Relaxed structures from a DFT study of interstitial H near the interface of Si2N2O on Si(001)

They can include metastable forms and reference structures, such as a clean host or a free molecule. Learned potentials proposed many of the starting structures, and made any amorphous part.

A periodic cell (H9N50O25Si161, charge -1), relaxed in r2SCAN:
245
Lattice="11.5491 0 0 0 11.5491 0 -0.0578 0.2343 28.0609" pbc="T T T"
O 7.362 7.468 0.098
N 11.336 0.234 0.163
N 3.507 3.331 0.351
Si 9.503 3.911 0.72
Si 6.547 11.484 0.677
Si 1.391 0.328 0.891
Si 5.107 3.696 0.92
Si 5.898 7.629 0.864
Si 1.384 7.764 0.903
Si 9.71 0.094 0.984
Si 10.516 7.801 0.962
Si 2.085 4.021 1.141
Si 1.91 9.802 2.032
Si 5.823 1.807 2.101
Si 9.644 5.88 2.053
Si 5.972 9.64 2.09
Si 9.537 2.06 2.243
Si 5.593 5.708 2.177
Si 9.777 9.653 2.222
Si 1.68 2.082 2.409
Si 1.937 5.98 2.362
Si 7.669 5.83 3.4
Si 3.911 9.751 3.365
Si 3.816 1.919 3.482
Si 7.817 9.595 3.53
Si 7.635 1.986 3.58
Si 11.483 5.78 3.588
Si 0.102 9.743 3.606
Si 11.369 2.039 3.739
Si 3.837 5.924 3.689
Si 3.832 0.041 4.873
Si 3.836 3.878 4.876
Si 7.709 3.958 4.852
Si 7.688 7.697 4.898
Si 11.536 7.766 4.916
Si 3.873 7.893 4.914
Si 7.732 11.554 4.867
Si 11.521 0.07 5.01
Si 11.487 3.95 5.043
Si 5.789 3.976 6.186
Si 5.798 11.547 6.184
Si 1.934 0.07 6.298
Si 1.936 3.905 6.278
Si 9.546 3.936 6.331
Si 9.604 7.749 6.29
Si 1.927 7.786 6.27
Si 5.776 7.794 6.294
Si 9.583 11.595 6.328
Si 6.126 1.982 7.326
Si 1.85 2 7.645
Si 1.928 5.834 7.62
Si 5.731 5.835 7.634
Si 9.583 1.998 7.661
Si 9.582 5.842 7.68
Si 1.889 9.699 7.655
Si 5.758 9.715 7.659
Si 9.573 9.673 7.672
H 4.784 2.084 8.288
Si 7.7 2.003 9.028
Si 11.505 1.998 9.012
Si -0.006 5.807 8.99
Si 3.812 5.826 9.016
Si 7.644 5.833 9.021
Si 3.822 9.719 9.015
Si 7.653 9.72 9.046
Si 11.516 9.691 9.021
Si 3.506 2.053 9.259
Si -0.012 7.728 10.332
Si 3.81 7.764 10.338
Si 7.64 0.11 10.409
Si 11.516 0.087 10.373
Si 7.632 3.909 10.414
Si 11.518 3.907 10.407
Si 7.63 7.764 10.357
Si 3.793 11.629 10.426
Si 3.752 3.98 10.506
Si 9.595 7.732 11.643
Si 9.594 0.104 11.729
Si 5.706 7.728 11.71
Si 1.898 7.765 11.704
Si 1.873 0.149 11.757
Si 5.718 0.133 11.777
Si 5.715 3.886 11.803
Si 9.582 3.9 11.765
Si 1.836 3.933 11.863
Si 1.874 9.734 12.987
Si 5.677 9.679 12.991
Si 9.601 9.658 12.956
Si 5.725 5.822 13.125
Si 9.552 5.864 13.067
Si 9.637 1.985 13.178
Si 1.88 5.898 13.154
Si 1.865 2.003 13.274
Si 5.701 2.014 13.261
Si 7.646 9.548 14.216
Si 11.517 9.822 14.3
Si 11.456 6.008 14.418
Si 3.756 9.702 14.351
Si 7.716 1.944 14.533
Si 3.829 5.81 14.523
Si 7.656 5.785 14.48
Si 3.769 1.995 14.719
Si 11.494 2.044 14.703
Si 7.643 11.376 15.601
Si 3.764 7.811 15.731
Si 7.581 7.756 15.743
Si 11.498 8.003 15.69
Si 7.809 3.894 15.909
Si -0.015 4.191 15.858
Si 3.782 11.452 15.916
Si 11.419 11.499 15.951
Si 3.793 4.01 16.095
Si 9.538 8.226 16.922
Si 5.831 10.7 16.902
Si 1.839 7.874 17.084
Si 5.635 8.189 17.071
Si 5.885 3.677 17.228
Si 9.351 11.125 17.172
Si 9.725 4.424 17.33
Si 1.787 4.651 17.327
Si 1.812 11.113 17.258
O 9.277 1.017 18.005
N 1.677 6.31 18.036
N 1.895 9.454 17.986
N 9.086 9.598 18.066
N 6.079 2.201 18.271
H 10.062 3.359 18.299
O 5.309 7.278 18.444
O 1.483 3.516 18.5
Si 9.757 6.585 18.472
N 1.92 0.667 18.608
N 6.303 4.701 18.628
Si 6.149 0.503 18.728
N 8.249 7.156 19.108
Si 1.721 2.213 19.42
Si 5.497 5.984 19.425
Si 8.844 1.467 19.488
Si 6.637 3.273 19.508
Si 8.292 8.853 19.487
N 4.852 11.221 19.614
Si 3.308 0.349 19.71
Si 1.106 6.561 19.685
N 11.012 7.05 19.654
Si 1.648 9.46 19.687
N 7.494 0.484 19.88
H 7.91 6.679 19.938
O 6.81 9.391 19.942
N 3.367 2.058 19.964
N 8.236 3.024 19.975
N 4.101 5.142 19.997
O 0.07 9.662 20.035
N 2.1 7.916 20.343
O 10.119 1.176 20.447
N 2.513 10.635 20.607
Si 4.112 3.418 20.662
Si 10.841 8.407 20.727
O 5.705 3.129 20.849
N 1.331 5.319 20.789
O 6.263 6.476 20.837
Si 5.505 10.017 20.753
N 0.803 2.493 20.941
N 9.222 8.791 20.952
Si 2.992 5.476 21.242
N 4.723 8.595 21.438
Si 7.492 0.34 21.595
Si 10.842 2.073 21.594
Si 8.427 3.271 21.69
O 10.04 3.502 21.792
Si 1.336 3.905 21.788
Si 3.071 8.132 21.809
N 3.052 3.882 21.876
N 6.026 11.137 21.993
H 7.685 4.442 22.134
Si 5.904 7.456 22.111
O -0.023 8.203 22.191
Si 2.415 10.781 22.28
N 8.713 10.982 22.341
N 8.034 1.774 22.494
N 3.053 6.584 22.518
Si 8.681 9.298 22.49
O 3.609 11.729 22.722
N 7.163 8.482 22.755
O 1.068 11.426 22.843
N 2.585 9.262 22.987
Si 5.129 0.325 23.221
N 10.749 1.427 23.216
Si 9.134 0.72 23.414
N 5.166 2.037 23.379
H 6.047 2.532 23.42
N 0.805 4.262 23.438
N 5.381 6.386 23.464
H 6.78 8.816 23.641
Si 11.1 8.079 23.751
Si 0.811 1.089 23.89
O 7.948 6.061 23.856
N 10.534 6.501 23.936
N 9.733 9.128 23.92
N 2.199 2.126 23.957
Si 3.776 5.973 23.989
Si 3.874 2.607 24.301
N 3.496 4.315 24.44
Si 11.32 5.106 24.427
Si 6.529 5.967 24.608
Si 2.196 9.364 24.645
Si 1.889 3.679 24.671
Si 9.209 5.942 24.817
N 5.403 11.356 24.815
N 0.881 8.22 24.85
N 8.517 11.567 24.906
N 9.874 4.354 25.011
H 1.783 10.701 24.951
H 5.216 10.41 25.121
O 6.554 4.467 25.221
Si 9.206 10.039 25.286
N 3.215 6.789 25.402
O 0.568 0.717 25.451
O 3.464 9.301 25.729
O 6.439 7.114 25.767
N 0.677 5.536 25.873
Si 1.52 6.986 25.877
N 4.128 2.074 25.966
Si 5.418 0.972 26.073
N 6.863 1.954 26.139
O 8.078 9.192 26.111
O 8.917 6.684 26.233
N 9.794 1.741 26.315
N 1.633 3.24 26.335
O 10.418 10.495 26.28
Si 8.258 0.983 26.371
Si 9.762 3.435 26.442
Si 10.98 0.483 26.545
Si 6.878 3.622 26.597
Si 7.703 7.704 26.603
Si 3.565 7.948 26.643
Si 2.944 2.432 27.145
Si 0.801 4.421 27.261
N 8.372 3.884 27.36
N 2.009 7.674 27.387
O 5.453 11.655 27.458
O 5.78 4.234 27.571
H 10.054 8.175 27.61
N 10.791 3.982 27.688
O 4.737 8.032 27.714
O 2.412 1.009 27.78
N 8.147 0.288 28

A periodic cell (H9N50O25Si161, charge +1), relaxed in r2SCAN:
245
Lattice="11.5491 0 0 0 11.5491 0 -0.0578 0.2343 28.0609" pbc="T T T"
O 7.36 7.479 0.104
N 11.324 0.233 0.168
N 3.498 3.337 0.36
Si 9.488 3.918 0.708
Si 6.538 11.485 0.665
Si 1.378 0.339 0.888
Si 5.098 3.704 0.914
Si 5.894 7.634 0.858
Si 1.364 7.777 0.898
Si 9.698 0.102 0.978
Si 10.478 7.823 0.975
Si 2.071 4.031 1.133
Si 1.897 9.815 2.033
Si 5.814 1.814 2.094
Si 9.621 5.887 2.055
Si 5.964 9.647 2.092
Si 9.524 2.066 2.241
Si 5.585 5.716 2.176
Si 9.757 9.681 2.247
Si 1.668 2.094 2.404
Si 1.917 5.991 2.355
Si 7.649 5.833 3.422
Si 3.898 9.76 3.367
Si 3.806 1.923 3.468
Si 7.623 1.993 3.58
Si 11.465 5.789 3.58
Si 7.785 9.624 3.564
Si 0.094 9.751 3.61
Si 11.357 2.043 3.733
Si 3.823 5.941 3.674
Si 3.833 3.891 4.843
Si 3.829 0.052 4.867
Si 7.692 3.956 4.859
Si 7.682 7.71 4.905
Si 11.53 7.77 4.91
Si 3.865 7.904 4.907
Si 7.697 11.587 4.905
Si 11.509 0.077 5.007
Si 11.46 3.959 5.023
Si 5.748 0.068 6.245
Si 1.916 3.924 6.229
Si 5.763 3.988 6.192
Si 1.933 0.063 6.282
Si 9.539 3.943 6.328
Si 1.924 7.788 6.263
Si 5.766 7.816 6.292
Si 9.602 7.751 6.29
Si 9.576 11.597 6.331
Si 5.817 2.062 7.533
Si 1.864 2.015 7.595
Si 1.932 5.829 7.605
Si 5.744 5.853 7.628
Si 9.574 1.999 7.656
Si 9.586 5.844 7.683
Si 1.888 9.696 7.657
Si 5.768 9.734 7.667
Si 9.573 9.676 7.678
Si 3.844 2.299 8.79
Si 7.655 2.018 9.016
Si 11.514 2.01 8.999
Si 0.008 5.801 8.977
Si 3.824 5.791 8.997
Si 7.653 5.837 9.024
Si 3.827 9.612 9.012
Si 11.521 9.681 9.018
Si 7.66 9.714 9.056
H 4.058 0.847 9.384
Si 11.512 0.089 10.346
Si 0.002 7.715 10.323
Si 7.661 0.115 10.395
Si -0.012 3.905 10.399
Si 7.669 3.909 10.414
Si 3.828 7.69 10.355
Si 7.647 7.76 10.362
Si 3.82 3.922 10.469
Si 3.831 11.378 10.586
Si 9.614 7.723 11.641
Si 9.608 0.109 11.733
Si 1.91 7.744 11.699
Si 5.731 7.704 11.719
Si 5.784 0.109 11.836
Si 1.85 0.174 11.76
Si 1.874 3.896 11.83
Si 5.758 3.87 11.809
Si 9.612 3.894 11.772
Si 9.628 9.652 12.947
Si 5.709 9.64 13.022
Si 1.908 9.723 12.968
Si 5.753 5.803 13.136
Si 1.92 5.868 13.132
Si 9.575 5.858 13.068
Si 9.657 1.982 13.185
Si 1.889 2.008 13.291
Si 5.724 2.012 13.286
Si 7.688 9.525 14.228
Si -0.004 9.822 14.29
Si 11.489 5.987 14.401
Si 3.776 9.694 14.354
Si 7.743 1.933 14.547
Si 3.853 5.796 14.522
Si 7.686 5.766 14.487
Si 3.791 1.984 14.732
Si 11.51 2.039 14.708
Si 7.663 11.359 15.603
Si 3.779 7.799 15.732
Si -0.018 7.992 15.675
Si 7.606 7.736 15.754
Si 7.828 3.882 15.923
Si -0.001 4.189 15.863
Si 3.8 11.438 15.924
Si 11.439 11.491 15.95
Si 3.808 4.005 16.103
Si 9.564 8.216 16.922
Si 5.85 10.689 16.907
Si 1.856 7.866 17.092
Si 5.654 8.174 17.074
Si 5.899 3.669 17.238
Si 9.368 11.116 17.178
Si 9.741 4.413 17.342
Si 1.797 4.646 17.339
Si 1.827 11.105 17.267
O 9.29 1.008 18.002
N 1.686 6.305 18.034
N 1.906 9.445 17.982
N 9.106 9.586 18.057
N 6.088 2.194 18.266
H 10.093 3.34 18.294
O 5.317 7.266 18.437
O 1.489 3.505 18.494
Si 9.774 6.577 18.48
N 1.931 0.662 18.604
N 6.311 4.695 18.629
Si 6.158 0.498 18.734
N 8.26 7.152 19.093
Si 1.727 2.206 19.426
Si 5.502 5.976 19.433
Si 8.855 1.46 19.489
Si 6.647 3.265 19.512
Si 8.3 8.846 19.487
N 4.859 11.212 19.605
Si 3.318 0.344 19.714
Si 1.116 6.556 19.694
N 11.021 7.043 19.655
Si 1.654 9.455 19.689
N 7.504 0.478 19.875
H 7.909 6.671 19.918
O 6.815 9.386 19.926
N 3.375 2.053 19.961
N 8.248 3.019 19.968
N 4.108 5.135 20
O 0.074 9.655 20.022
N 2.107 7.912 20.343
O 10.13 1.167 20.443
N 2.517 10.631 20.604
Si 4.12 3.41 20.668
Si 10.846 8.405 20.728
O 5.713 3.119 20.848
N 1.34 5.309 20.787
O 6.274 6.473 20.835
Si 5.513 10.008 20.751
N 0.811 2.485 20.941
N 9.226 8.785 20.949
Si 3 5.47 21.249
N 4.728 8.587 21.432
Si 7.496 0.337 21.594
Si 10.849 2.065 21.594
Si 8.438 3.269 21.687
O 10.05 3.496 21.786
Si 1.341 3.898 21.79
Si 3.077 8.129 21.812
N 3.058 3.874 21.88
N 6.028 11.135 21.988
H 7.697 4.443 22.127
Si 5.909 7.452 22.113
O -0.018 8.206 22.19
Si 2.419 10.78 22.279
N 8.717 10.979 22.338
N 8.04 1.772 22.489
N 3.051 6.581 22.522
Si 8.683 9.296 22.489
O 3.611 0.189 22.707
N 7.163 8.485 22.749
O 1.071 11.421 22.843
N 2.596 9.263 22.989
Si 5.129 0.326 23.215
N 10.752 1.423 23.217
Si 9.138 0.717 23.41
N 5.17 2.037 23.384
H 6.05 2.535 23.42
N 0.804 4.259 23.438
N 5.379 6.388 23.468
H 6.767 8.843 23.62
Si 11.1 8.08 23.75
Si 0.812 1.083 23.892
O 7.944 6.068 23.865
N 10.532 6.502 23.933
N 9.732 9.127 23.92
N 2.2 2.122 23.961
Si 3.773 5.974 23.995
Si 3.875 2.608 24.3
N 3.493 4.315 24.444
Si 11.315 5.104 24.421
Si 6.524 5.966 24.613
Si 2.197 9.367 24.644
Si 1.888 3.675 24.668
Si 9.208 5.948 24.821
N 0.88 8.226 24.849
N 5.395 11.352 24.812
N 8.516 11.567 24.904
N 9.869 4.355 25.012
H 1.792 10.706 24.95
H 5.204 10.406 25.117
O 6.547 4.462 25.218
Si 9.201 10.036 25.284
N 3.208 6.786 25.412
O 0.564 0.716 25.456
O 3.46 9.301 25.737
O 6.431 7.103 25.785
N 0.663 5.541 25.875
Si 1.51 6.989 25.874
N 4.124 2.077 25.971
Si 5.409 0.968 26.068
N 6.854 1.95 26.145
O 8.069 9.193 26.11
O 8.919 6.689 26.241
N 9.787 1.74 26.324
N 1.627 3.243 26.337
O 10.406 10.492 26.288
Si 8.251 0.981 26.364
Si 9.756 3.435 26.439
Si 10.972 0.48 26.541
Si 6.868 3.62 26.592
Si 7.699 7.705 26.603
Si 3.553 7.949 26.648
Si 2.938 2.436 27.142
Si 0.789 4.426 27.252
N 8.362 3.884 27.36
N 1.99 7.679 27.391
O 5.44 11.649 27.458
O 5.777 4.24 27.573
H 10.017 8.21 27.626
N 10.782 3.984 27.693
O 4.716 8.032 27.733
O 2.406 1.016 27.79
N 8.137 0.286 28.003

A periodic cell (H9N50O25Si161, charge +1), relaxed in r2SCAN:
245
Lattice="11.5491 0 0 0 11.5491 0 -0.0578 0.2343 28.0609" pbc="T T T"
O 7.362 7.477 0.104
N 11.324 0.236 0.169
N 3.499 3.336 0.359
Si 9.487 3.917 0.706
Si 6.538 11.485 0.665
Si 1.379 0.338 0.888
Si 5.099 3.703 0.913
Si 5.896 7.632 0.86
Si 1.364 7.771 0.902
Si 9.698 0.102 0.978
Si 10.476 7.813 0.979
Si 2.073 4.029 1.134
Si 1.895 9.812 2.031
Si 5.813 1.812 2.095
Si 9.613 5.878 2.061
Si 5.963 9.646 2.09
Si 9.521 2.068 2.238
Si 5.585 5.712 2.178
Si 9.754 9.677 2.241
Si 1.668 2.093 2.405
Si 1.919 5.985 2.36
Si 7.641 5.816 3.435
Si 3.897 9.758 3.365
Si 3.805 1.921 3.471
Si 7.622 1.992 3.58
Si 11.46 5.78 3.577
Si 7.785 9.618 3.56
Si 0.088 9.748 3.604
Si 11.353 2.046 3.729
Si 3.827 5.932 3.68
Si 3.825 0.048 4.867
Si 3.831 3.883 4.854
Si 7.667 3.939 4.885
Si 7.681 7.704 4.902
Si 11.524 7.764 4.9
Si 3.867 7.9 4.904
Si 7.698 11.583 4.897
Si 11.501 0.077 4.995
Si 11.457 3.956 5.026
Si 5.754 0.063 6.235
Si 1.912 3.918 6.233
Si 5.74 3.941 6.239
Si 1.918 7.775 6.247
Si 1.918 0.074 6.27
Si 9.533 3.938 6.328
Si 9.601 7.747 6.287
Si 5.77 7.8 6.29
Si 9.573 11.597 6.326
Si 1.874 2.019 7.596
Si 5.76 2.005 7.592
Si 1.936 5.828 7.603
Si 5.737 5.841 7.632
Si 1.874 9.692 7.619
Si 5.776 9.731 7.645
Si 9.568 1.996 7.657
Si 9.587 5.84 7.682
Si 9.575 9.675 7.672
Si 3.804 2.082 8.915
Si 7.647 2.02 9.015
Si 11.517 2.01 8.987
Si 0.01 5.801 8.973
Si 3.825 5.81 9.005
Si 7.652 5.833 9.021
Si 3.822 9.654 8.963
Si 11.526 9.683 9.011
Si 7.662 9.71 9.052
Si 3.542 0.123 10.141
Si -0.019 0.093 10.343
Si 0.006 7.719 10.316
Si 3.821 7.738 10.339
Si 7.742 0.118 10.39
Si -0.003 3.904 10.394
Si 3.815 3.902 10.423
Si 7.673 3.909 10.416
Si 7.657 7.758 10.357
H 4.857 0.442 10.982
Si 9.622 7.726 11.638
Si 9.657 0.109 11.748
Si 5.732 7.708 11.696
Si 1.913 7.753 11.694
Si 1.867 0.167 11.76
Si 1.893 3.907 11.815
Si 5.746 3.878 11.789
Si 9.622 3.899 11.767
Si 6.037 0.122 12.003
Si 5.691 9.621 13.025
Si 1.909 9.729 12.96
Si 9.64 9.65 12.951
Si 5.753 5.81 13.125
Si 1.927 5.875 13.124
Si 9.584 5.863 13.065
Si 9.683 1.995 13.189
Si 1.907 2.02 13.274
Si 5.77 2.07 13.336
Si 7.691 9.546 14.225
Si 0.007 9.829 14.292
Si 11.499 5.996 14.398
Si 3.764 9.708 14.359
Si 3.857 5.806 14.517
Si 7.69 5.781 14.478
Si 7.789 1.962 14.58
Si -0.013 2.049 14.709
Si 3.8 1.991 14.734
Si 7.673 11.374 15.611
Si 3.785 7.806 15.731
Si -0.01 8 15.677
Si 7.61 7.75 15.75
Si 7.849 3.913 15.939
Si 0.015 4.2 15.862
Si 3.808 11.448 15.929
Si 11.45 11.5 15.95
Si 3.819 4.016 16.102
Si 9.571 8.225 16.92
Si 5.857 10.698 16.909
Si 1.862 7.874 17.094
Si 5.659 8.184 17.073
Si 5.91 3.679 17.24
Si 9.38 11.124 17.182
Si 9.762 4.429 17.349
Si 1.809 4.656 17.342
Si 1.833 11.112 17.27
O 9.299 1.017 18.004
N 1.697 6.314 18.037
N 1.913 9.453 17.984
N 9.114 9.594 18.058
N 6.097 2.203 18.266
H 10.104 3.351 18.299
O 5.325 7.273 18.435
O 1.5 3.513 18.494
Si 9.783 6.588 18.481
N 1.938 0.669 18.606
N 6.318 4.704 18.631
Si 6.165 0.507 18.736
N 8.268 7.159 19.093
Si 1.735 2.214 19.427
Si 5.509 5.985 19.434
Si 8.863 1.468 19.492
Si 6.655 3.273 19.514
Si 8.307 8.853 19.488
N 4.865 11.218 19.604
Si 3.325 0.351 19.717
Si 1.124 6.565 19.696
N 11.03 7.055 19.654
Si 1.661 9.463 19.692
N 7.51 0.486 19.876
H 7.918 6.678 19.917
O 6.821 9.393 19.925
N 3.383 2.06 19.962
N 8.255 3.027 19.97
N 4.115 5.143 20.001
O 0.081 9.665 20.024
N 2.113 7.92 20.345
O 10.137 1.173 20.445
N 2.524 10.638 20.607
Si 4.127 3.417 20.669
Si 10.854 8.414 20.73
O 5.72 3.126 20.849
N 1.346 5.316 20.786
O 6.282 6.482 20.835
Si 5.519 10.015 20.752
N 0.818 2.492 20.94
N 9.233 8.792 20.95
Si 3.005 5.477 21.25
N 4.734 8.593 21.433
Si 7.502 0.343 21.595
Si 10.856 2.071 21.596
Si 8.445 3.275 21.69
O 10.057 3.502 21.787
Si 1.347 3.905 21.791
Si 3.083 8.136 21.815
N 3.064 3.881 21.88
N 6.034 11.142 21.987
H 7.704 4.449 22.128
Si 5.914 7.457 22.114
O -0.012 8.212 22.191
Si 2.425 10.786 22.282
N 8.723 10.985 22.338
N 8.046 1.778 22.489
N 3.056 6.587 22.522
Si 8.688 9.301 22.49
O 3.617 0.197 22.705
N 7.168 8.491 22.75
O 1.076 11.426 22.845
N 2.603 9.269 22.992
Si 5.135 0.332 23.216
N 10.758 1.428 23.218
Si 9.144 0.722 23.412
N 5.175 2.043 23.384
H 6.054 2.54 23.43
N 0.809 4.264 23.437
N 5.383 6.393 23.467
H 6.775 8.845 23.624
Si 11.104 8.084 23.751
Si 0.817 1.088 23.894
O 7.947 6.07 23.863
N 10.535 6.506 23.932
N 9.736 9.131 23.921
N 2.203 2.128 23.961
Si 3.777 5.979 23.996
Si 3.877 2.612 24.301
N 3.497 4.32 24.445
Si 11.318 5.107 24.419
Si 6.528 5.969 24.613
Si 2.201 9.371 24.648
Si 1.891 3.681 24.67
Si 9.211 5.951 24.818
N 0.883 8.229 24.85
N 5.398 11.355 24.811
N 8.519 11.57 24.904
N 9.872 4.358 25.009
H 1.794 10.71 24.952
H 5.21 10.408 25.114
O 6.548 4.465 25.216
Si 9.204 10.039 25.285
N 3.211 6.791 25.412
O 0.567 0.719 25.457
O 3.461 9.305 25.743
O 6.434 7.106 25.783
N 0.668 5.541 25.872
Si 1.513 6.991 25.875
N 4.125 2.078 25.971
Si 5.41 0.97 26.068
N 6.855 1.953 26.143
O 8.073 9.195 26.111
O 8.922 6.691 26.239
N 9.789 1.744 26.322
N 1.628 3.245 26.337
O 10.41 10.495 26.288
Si 8.252 0.984 26.364
Si 9.758 3.439 26.437
Si 10.974 0.483 26.542
Si 6.869 3.622 26.591
Si 7.702 7.706 26.603
Si 3.554 7.95 26.651
Si 2.938 2.436 27.142
Si 0.791 4.427 27.253
N 8.364 3.887 27.356
N 1.992 7.677 27.393
O 5.441 11.65 27.457
O 5.778 4.241 27.572
H 10.021 8.196 27.628
N 10.782 3.989 27.691
O 4.718 8.029 27.734
O 2.406 1.016 27.789
N 8.138 0.288 28.001

A periodic cell (H9N50O25Si161, charge +1), relaxed in r2SCAN:
245
Lattice="11.5491 0 0 0 11.5491 0 -0.0578 0.2343 28.0609" pbc="T T T"
O 7.367 7.46 0.104
N 11.33 0.225 0.169
N 3.505 3.323 0.361
Si 9.495 3.902 0.708
Si 6.545 11.473 0.665
Si 1.384 0.325 0.887
Si 5.105 3.69 0.915
Si 5.902 7.616 0.859
Si 1.372 7.756 0.901
Si 9.704 0.088 0.978
Si 10.488 7.789 0.975
Si 2.078 4.016 1.135
Si 1.902 9.796 2.028
Si 5.822 1.799 2.096
Si 9.628 5.858 2.07
Si 5.97 9.63 2.087
Si 9.53 2.054 2.241
Si 5.593 5.698 2.181
Si 9.762 9.652 2.228
Si 1.675 2.079 2.405
Si 1.927 5.971 2.361
Si 7.652 5.801 3.437
Si 3.904 9.738 3.361
Si 3.813 1.903 3.469
Si 7.799 9.593 3.548
Si 7.63 1.978 3.581
Si 11.477 5.764 3.589
Si 0.093 9.726 3.597
Si 11.363 2.033 3.733
Si 3.833 5.918 3.681
Si 3.84 3.867 4.85
Si 7.681 3.927 4.888
Si 7.691 7.688 4.904
Si 11.536 7.751 4.908
Si 3.872 7.884 4.907
Si 3.835 11.576 4.86
Si 7.724 11.557 4.878
Si 11.499 0.054 4.984
Si 11.477 3.938 5.041
Si 5.744 3.931 6.232
Si 5.781 11.557 6.206
Si 1.939 3.893 6.252
Si 9.547 3.93 6.334
Si 9.609 7.741 6.291
Si 1.928 7.77 6.261
Si 5.776 7.784 6.289
Si 1.918 11.575 6.251
Si 9.583 11.583 6.33
Si 5.834 1.967 7.533
Si 1.865 1.966 7.584
Si 1.93 5.816 7.61
Si 5.754 5.827 7.636
Si 1.896 9.681 7.649
Si 9.585 1.989 7.66
Si 9.592 5.835 7.685
Si 5.777 9.704 7.656
Si 9.582 9.666 7.679
Si 3.857 1.693 8.747
Si 7.667 1.993 9.021
Si 11.527 1.988 9.005
Si 0.01 5.803 8.984
Si 7.661 5.837 9.03
Si 3.827 5.883 8.993
Si -0.017 9.683 9.018
Si 3.836 9.694 9.002
Si 7.667 9.713 9.053
H 3.882 2.987 9.664
Si 0.008 7.721 10.327
Si 7.673 0.107 10.41
Si -0.006 3.902 10.392
Si 7.672 3.905 10.406
Si 3.832 7.778 10.357
Si 7.653 7.764 10.364
Si -0.018 11.631 10.365
Si 3.844 11.611 10.398
Si 3.821 4.22 10.657
Si 9.62 7.73 11.644
Si 9.621 0.103 11.737
Si 1.904 0.171 11.73
Si 5.737 7.738 11.722
Si 1.915 7.772 11.706
Si 5.751 0.134 11.782
Si 9.617 3.889 11.772
Si 1.838 3.922 11.883
Si 5.799 3.905 11.861
Si 5.705 9.686 13.003
Si 9.632 9.655 12.957
Si 1.911 9.753 12.968
Si 9.581 5.862 13.065
Si 9.664 1.979 13.187
Si 1.917 5.909 13.159
Si 5.769 5.852 13.162
Si 1.899 1.992 13.287
Si 5.724 2.006 13.282
Si 7.679 9.547 14.219
Si 0.004 9.834 14.291
Si 11.482 6.005 14.417
Si 3.78 9.705 14.35
Si 7.747 1.94 14.544
Si 3.859 5.809 14.535
Si 7.703 5.787 14.503
Si -0.031 2.042 14.707
Si 3.796 1.991 14.734
Si 7.669 11.37 15.607
Si 3.786 7.815 15.737
Si -0.015 8.011 15.684
Si 7.612 7.762 15.754
Si 7.833 3.889 15.923
Si 0.008 4.194 15.863
Si 3.805 11.443 15.926
Si 11.444 11.498 15.954
Si 3.815 4.009 16.107
Si 9.569 8.233 16.926
Si 5.855 10.697 16.91
Si 1.862 7.872 17.095
Si 5.66 8.184 17.079
Si 5.906 3.673 17.242
Si 9.374 11.126 17.183
Si 9.748 4.419 17.34
Si 1.804 4.65 17.341
Si 1.832 11.109 17.27
O 9.295 1.019 18.005
N 1.694 6.309 18.035
N 1.911 9.45 17.987
N 9.112 9.598 18.065
N 6.096 2.199 18.271
H 10.097 3.35 18.298
O 5.324 7.269 18.439
O 1.497 3.507 18.495
Si 9.779 6.585 18.476
N 1.936 0.664 18.609
N 6.32 4.699 18.632
Si 6.165 0.501 18.738
N 8.266 7.158 19.091
Si 1.734 2.208 19.427
Si 5.509 5.979 19.434
Si 8.861 1.464 19.494
Si 6.655 3.269 19.517
Si 8.306 8.851 19.49
N 4.865 11.214 19.608
Si 3.324 0.345 19.718
Si 1.122 6.558 19.694
N 11.027 7.046 19.653
Si 1.659 9.457 19.694
N 7.51 0.48 19.879
H 7.915 6.675 19.915
O 6.821 9.388 19.929
N 3.382 2.054 19.962
N 8.255 3.022 19.975
N 4.114 5.137 20
O 0.079 9.656 20.029
N 2.112 7.913 20.345
O 10.136 1.167 20.448
N 2.524 10.631 20.609
Si 4.127 3.412 20.669
Si 10.852 8.404 20.73
N 1.345 5.31 20.786
O 6.282 6.475 20.836
Si 5.519 10.009 20.754
N 0.817 2.486 20.942
O 5.72 3.123 20.852
N 9.232 8.783 20.953
Si 3.005 5.471 21.248
N 4.734 8.586 21.435
Si 7.504 0.335 21.597
Si 10.856 2.065 21.598
Si 8.444 3.268 21.695
O 10.057 3.495 21.793
Si 1.347 3.899 21.79
Si 3.083 8.128 21.815
N 3.064 3.876 21.88
N 6.036 11.133 21.99
H 7.702 4.44 22.136
Si 5.915 7.45 22.114
O -0.012 8.2 22.192
Si 2.426 10.777 22.284
N 8.724 10.975 22.34
N 8.048 1.769 22.493
N 3.057 6.579 22.522
Si 8.689 9.292 22.492
O 3.618 11.734 22.712
N 7.168 8.483 22.753
O 1.077 11.416 22.848
N 2.603 9.259 22.994
Si 5.137 0.321 23.218
N 10.76 1.42 23.22
Si 9.146 0.713 23.413
N 5.178 2.032 23.386
H 6.057 2.531 23.423
N 0.812 4.256 23.438
N 5.385 6.383 23.467
H 6.771 8.843 23.622
Si 11.105 8.073 23.752
Si 0.819 1.079 23.895
O 7.949 6.061 23.862
N 10.538 6.495 23.934
N 9.738 9.12 23.923
N 2.207 2.118 23.962
Si 3.78 5.968 23.994
Si 3.881 2.602 24.301
N 3.501 4.309 24.445
Si 11.321 5.097 24.421
Si 6.53 5.961 24.612
Si 2.203 9.361 24.649
Si 1.896 3.671 24.67
Si 9.213 5.939 24.817
N 5.403 11.345 24.814
N 0.885 8.218 24.851
N 8.523 11.559 24.907
N 9.874 4.347 25.01
H 1.796 10.699 24.957
H 5.211 10.399 25.117
O 6.554 4.457 25.22
Si 9.208 10.028 25.287
N 3.213 6.779 25.411
O 0.572 0.711 25.458
O 3.465 9.293 25.744
O 6.437 7.1 25.781
N 0.671 5.531 25.875
Si 1.517 6.98 25.874
N 4.131 2.068 25.971
Si 5.416 0.961 26.069
N 6.861 1.943 26.146
O 8.08 9.185 26.117
O 8.922 6.677 26.238
N 9.793 1.733 26.325
N 1.635 3.235 26.337
O 10.415 10.485 26.29
Si 8.257 0.974 26.366
Si 9.762 3.428 26.438
Si 10.979 0.473 26.542
Si 6.875 3.613 26.593
Si 7.705 7.695 26.603
Si 3.559 7.937 26.649
Si 2.944 2.425 27.142
Si 0.797 4.416 27.253
N 8.369 3.876 27.36
N 1.998 7.663 27.393
O 5.446 11.642 27.459
O 5.784 4.231 27.575
H 10.035 8.158 27.622
N 10.789 3.976 27.692
O 4.722 8.012 27.735
O 2.412 1.005 27.789
N 8.144 0.278 28.004
